[r²SCAN] MoAlSi [P3212], (2-1-12) surface: surface formation energy = 2.35 J m-2